First-principles data

Q: What does r2SCAN+rVV10 give for Cs2CrAs2 (Ibam) (remark: the magnetic order is undecided)?
A: The largest atomic magnetic moment is 2.65 μB, the saturation magnetization is 0.13 T, the absolute spin polarisation at the Fermi level is 100 % and the energy by which FM order is favored over the best competing order is 3.6 meV per magnetic atom.

Q: What does DFT-PBE give for hexagonal Pt3UB2 (#191)?
A: The largest atomic magnetic moment is 2.59 μB, the saturation magnetization is 0.42 T, the absolute spin polarisation at the Fermi level is 37 % and the energy by which FM order is favored over the best competing order is 3 meV per magnetic atom.

Q: What does r2SCAN+U give for orthorhombic Fe2O3 (ferric oxide) (#62)?
A: The largest atomic magnetic moment is 3.62 μB, the saturation magnetization is 0.00 T and the energy by which FM order is favored over the best competing order is -350 meV per magnetic atom.
As measured, Fe2O3 (maghemite) has a saturation magnetisation of 0.52 T. As measured, Fe2O3 (α, corundum, R-3c) has an ordered moment of 5 μB (for Fe).

Task: estimate the DFT-r2SCAN result for orthorhombic Mn3Rb2S4 (#69).
Answer: largest atomic magnetic moment 4.05 μB and saturation magnetization 0.00 T

Task: estimate the DFT-r2SCAN result for tetragonal Mn2ZnRb2S4 (#134).
Answer: largest atomic magnetic moment 4.10 μB, saturation magnetization 0.00 T and energy by which FM order is favored over the best competing order -128 meV per magnetic atom

Q: What does r2SCAN+U give for trigonal Mo2Cs3Br9 (#164)?
A: The largest atomic magnetic moment is 2.26 μB, the saturation magnetization is 0.00 T and the energy by which FM order is favored over the best competing order is -15 meV per magnetic atom.

Task: estimate the DFT-r2SCAN result for orthorhombic Ti3Hf2SiAs2 (#63) (remark: the magnetic order is undecided).
Answer: largest atomic magnetic moment 0.24 μB, saturation magnetization 0.03 T, absolute spin polarisation at the Fermi level 0.0 % and energy by which FM order is favored over the best competing order 0.0 meV per magnetic atom

Q: What does DFT-r2SCAN give for tetragonal V2CsS2F (#123)?
A: The largest atomic magnetic moment is 2.02 μB, the saturation magnetization is 0.00 T and the energy by which FM order is favored over the best competing order is -363 meV per magnetic atom.

Q: What does r2SCAN+rVV10 give for Na2CrTe2 (C2/m)?
A: The largest atomic magnetic moment is 3.54 μB, the saturation magnetization is 0.00 T and the energy by which FM order is favored over the best competing order is -31 meV per magnetic atom.

Q: What does r2SCAN+U give for monoclinic Ni3Na7O10 (#12)?
A: The largest atomic magnetic moment is 0.40 μB, the saturation magnetization is 0.06 T, the absolute spin polarisation at the Fermi level is 100 % and the energy by which FM order is favored over the best competing order is 22 meV per magnetic atom.

Task: estimate the DFT-r2SCAN result for Li5Cr2H13 (P1).
Answer: largest atomic magnetic moment 1.61 μB, saturation magnetization 0.00 T and energy by which FM order is favored over the best competing order -2 meV per magnetic atom

Task: estimate the r2SCAN+rVV10 result for tetragonal CuAgKF4 (#119).
Answer: largest atomic magnetic moment 0.68 μB, saturation magnetization 0.00 T and energy by which FM order is favored over the best competing order -32.6 meV per magnetic atom

Q: What does DFT-r2SCAN give for tetragonal Ti2RaAs2O (#123)?
A: The largest atomic magnetic moment is 0.45 μB, the saturation magnetization is 0.00 T, the absolute spin polarisation at the Fermi level is 0.0 % and the energy by which FM order is favored over the best competing order is -26 meV per magnetic atom.

Q: What does r2SCAN+U give for Ca2TaMoO6 (P21/m)?
A: The largest atomic magnetic moment is 1.61 μB, the saturation magnetization is 0.00 T and the energy by which FM order is favored over the best competing order is -53 meV per magnetic atom.

Task: estimate the r2SCAN+U result for Y2NiRuO6 (P21/c).
Answer: largest atomic magnetic moment 1.64 μB, saturation magnetization 0.00 T and energy by which FM order is favored over the best competing order -34 meV per magnetic atom

Task: estimate the DFT-r2SCAN result for K2LiFeH6 (Fm-3m).
Answer: largest atomic magnetic moment 0.87 μB, saturation magnetization 0.00 T and energy by which FM order is favored over the best competing order -1 meV per magnetic atom

Q: What does DFT-PBE give for trigonal Pd6Rh3Ru (#156)?
A: The largest atomic magnetic moment is 0.22 μB, the saturation magnetization is 0.00 T, the absolute spin polarisation at the Fermi level is 0.0 % and the energy by which FM order is favored over the best competing order is 0.0 meV per magnetic atom.

Task: estimate the r2SCAN+rVV10 result for tetragonal CuCs2O2 (#135).
Answer: largest atomic magnetic moment 0.58 μB, saturation magnetization 0.00 T and energy by which FM order is favored over the best competing order -8 meV per magnetic atom

Q: What does DFT-r2SCAN give for rhombohedral Fe2(OH)3Cl (ferrous hydroxychloride) (#148)?
A: The largest atomic magnetic moment is 3.44 μB and the saturation magnetization is 0.00 T.

Task: estimate the r2SCAN+U result for monoclinic Ti2Fe2Ca4O11 (#9).
Answer: largest atomic magnetic moment 3.87 μB, saturation magnetization 0.00 T and energy by which FM order is favored over the best competing order -195 meV per magnetic atom

Q: What does DFT-r2SCAN give for tetragonal AgGdF4 (#141) (remark: the magnetic order is undecided)?
A: The largest atomic magnetic moment is 6.88 μB, the saturation magnetization is 0.93 T and the energy by which FM order is favored over the best competing order is 0.0 meV per magnetic atom.

Task: estimate the r2SCAN+rVV10 result for tetragonal TiKF4 (#123).
Answer: largest atomic magnetic moment 0.68 μB, saturation magnetization 0.00 T and energy by which FM order is favored over the best competing order -42 meV per magnetic atom

Q: What does r2SCAN+U give for tetragonal Fe2BiTlO5 (#123)?
A: The largest atomic magnetic moment is 3.74 μB, the saturation magnetization is 0.00 T and the energy by which FM order is favored over the best competing order is -270 meV per magnetic atom.

Task: estimate the DFT-HSE06 result for monoclinic RuNiLa2O6 (#14).
Answer: largest atomic magnetic moment 1.71 μB, saturation magnetization 0.38 T and energy by which FM order is favored over the best competing order 5 meV per magnetic atom

Q: What does DFT-r2SCAN give for Li10Ag2O7 (I-4m2)?
A: The largest atomic magnetic moment is 0.32 μB, the saturation magnetization is 0.00 T and the energy by which FM order is favored over the best competing order is -24 meV per magnetic atom.

Q: What does r2SCAN+U+rVV10 give for tetragonal W2TlCl7 (#131)?
A: The largest atomic magnetic moment is 1.89 μB, the saturation magnetization is 0.00 T and the energy by which FM order is favored over the best competing order is -115 meV per magnetic atom.

Task: estimate the r2SCAN+U result for monoclinic Pd2MnLiO6 (#12) (remark: the magnetic order is undecided).
Answer: largest atomic magnetic moment 3.38 μB, saturation magnetization 0.40 T and energy by which FM order is favored over the best competing order 0.0 meV per magnetic atom

Task: estimate the DFT-PBE result for orthorhombic GaMnLa (#38).
Answer: largest atomic magnetic moment 3.56 μB, saturation magnetization 0.14 T, absolute spin polarisation at the Fermi level 13 % and energy by which FM order is favored over the best competing order -113 meV per magnetic atom

Q: What does r2SCAN+rVV10 give for tetragonal Mn2LiCsAs2 (#129)?
A: The largest atomic magnetic moment is 4.04 μB, the saturation magnetization is 0.00 T and the energy by which FM order is favored over the best competing order is -414 meV per magnetic atom.

Q: What does DFT-r2SCAN give for monoclinic MgNi2O5B (#10) (remark: the magnetic order is undecided)?
A: The largest atomic magnetic moment is 1.67 μB, the saturation magnetization is 0.14 T, the absolute spin polarisation at the Fermi level is 100 % and the energy by which FM order is favored over the best competing order is -1.8 meV per magnetic atom.

Task: estimate the DFT-r2SCAN result for orthorhombic FeBaK3O3 (#63).
Answer: largest atomic magnetic moment 2.49 μB, saturation magnetization 0.00 T and energy by which FM order is favored over the best competing order -5.7 meV per magnetic atom

Q: What does DFT-r2SCAN give for orthorhombic SnNi2Sr6 (#71)?
A: The largest atomic magnetic moment is 0.37 μB, the saturation magnetization is 0.00 T, the absolute spin polarisation at the Fermi level is 0.0 % and the energy by which FM order is favored over the best competing order is -3 meV per magnetic atom.